Calculated properties

## V$_2$Ru$_3$Zr$_3$Si [P-6, hexagonal]
DFT-r2SCAN results
N(E) within ~0.4 eV of E$_F$: 0.839 states/eV per atom

## PdNi [C2/m], Ag substituting for Ni, 5.56% Ag
DFT-PBEsol results
N(E) within ~0.4 eV of E$_F$: 1.430 states/eV per atom
spin polarization P close to the Fermi level: -58.63 %
M$_{tot}$ per cell: 18.06 μB
max. atomic spin moment m$_s$: 0.832 μB

## Hg$_2$Th [P6$_3$/mmc, hexagonal], (11-20) facet, 7.2 Å slab
DFT-PBEsol results
N(E) within ~0.4 eV of E$_F$: 1.030 states/eV per atom

## TiVCo2Si2 [Pmn21]
DFT-PBE results
N(E) within ~0.4 eV of E$_F$: 0.807 states/eV per atom

## rock-salt hafnium(IV) carbide, Zr$_\text{Hf}$, 1 out of 16
DFT (LDA) results
N(E) within ~0.4 eV of E$_F$: 0.147 states/eV per atom

## MnCdO$_2$ [R-3m, rhombohedral]
DFT (LDA) results
remark: not the ground state; doubtful
N(E) within ~0.4 eV of E$_F$: 0.152 states/eV per atom
spin polarization P close to the Fermi level: 72.49 %

## Nb$_7$TaC$_2$N$_2$ [Pm, monoclinic]
DFT-r2SCAN results
N(E) within ~0.4 eV of E$_F$: 0.403 states/eV per atom
ΔE$_{mix}$ vs. P21/m Nb$_4$CN and P21/m Ta$_4$CN: -0.176 meV/atom

## TiCrB4 [P6/mmm], C substituting for B, 6.25% C
TPSS results
N(E) within ~0.4 eV of E$_F$: 0.358 states/eV per atom
spin polarization P close to the Fermi level: 57.75 %
M$_{tot}$ per cell: 8.784 μB
max. atomic spin moment m$_s$: 2.158 μB

## AlB2-type HfB2 [P6/mmm], neutral H interstitial, 24-atom cell
MS2 results
N(E) within ~0.4 eV of E$_F$: 0.123 states/eV per atom

## InNi$_2$Mg [I4/mmm, tetragonal]
DFT-PBE results
N(E) within ~0.4 eV of E$_F$: 0.586 states/eV per atom

## Ge$_3$C [R3m, rhombohedral], Ge$_\text{C}$[0], 28-atom host supercell
DFT (LDA) results
N(E) within ~0.4 eV of E$_F$: 0.114 states/eV per atom

## copper cobalt sulfide [I4$_1$/amd, tetragonal], Co$_\text{Cu}$[0], 28-atom host supercell
DFT-PBE results
N(E) within ~0.4 eV of E$_F$: 0.536 states/eV per atom
spin polarization P close to the Fermi level: -1.92 %

## Nb6SnPb [Pm-3], Zn substituting for Sn, 1 in 4
DFT-PBEsol results
remark: doubtful: the average over energy may be far from the value at the Fermi level itself, and can even change the other way
N(E) within ~0.4 eV of E$_F$: 1.096 states/eV per atom

## B1 tantalum(IV) carbide
PW91 results
remark: doubtful
N(E) within ~0.4 eV of E$_F$: 0.311 states/eV per atom

## Ba2YCu3O8 [P4/mmm], neutral O vacancy (site 3 of 3), 28-atom cell
DFT-r2SCAN results
N(E) within ~0.4 eV of E$_F$: 0.313 states/eV per atom

## Sn$_2$PbO$_3$ [P2$_1$/m, monoclinic], Bi$_\text{Sn}$ (site 2 of 2), 1 out of 8
DFT-r2SCAN results
N(E) within ~0.4 eV of E$_F$: 0.084 states/eV per atom

## TaVSe$_4$ [P-6m2, hexagonal], Sb$_\text{Se}$ (next to 3 V), 25% Sb doping, -0.8% biaxial strain in the (0001) plane
DFT-PBEsol results
N(E) within ~0.4 eV of E$_F$: 0.771 states/eV per atom
spin polarization P close to the Fermi level: 8.08 %
M$_{tot}$ per cell: 0.736 μB
max. atomic spin moment m$_s$: 0.694 μB

## TiZrN$_2$ [R-3m, rhombohedral], V$_\text{Ti}$[0], 28-atom host supercell
DFT-PBE results
N(E) within ~0.4 eV of E$_F$: 0.297 states/eV per atom

## Al$_2$NAs [P3m1, trigonal]
LAK results
N(E) within ~0.4 eV of E$_F$: 0.076 states/eV per atom

## Si$_4$Ge$_3$C [P-43m, cubic], Al$_\text{Si}$, 1 out of 16
GFN1-xTB (tight binding) results
N(E) within ~0.4 eV of E$_F$: 0.265 states/eV per atom

## AlGa$_2$Li$_2$Ge [P1, triclinic], Cd$_\text{Ga}$ (site 3 of 4), 1 out of 8
DFT-PBE results
N(E) within ~0.4 eV of E$_F$: 0.293 states/eV per atom

## TiZrSi$_4$ [F222, orthorhombic], Ta$_\text{Zr}$, 1 out of 6
DFT-PBEsol results
N(E) within ~0.4 eV of E$_F$: 0.336 states/eV per atom

## ZrHfSe$_2$Te$_2$ [P3m1, trigonal], Bi$_\text{Te}$ (next to 3 Zr), doped with 12.5% bismuth
DFT (LDA) results
N(E) within ~0.4 eV of E$_F$: 0.320 states/eV per atom

## Cu$_2$Ni [Immm, orthorhombic]
DFT-r2SCAN results
remark: doubtful
N(E) within ~0.4 eV of E$_F$: 0.721 states/eV per atom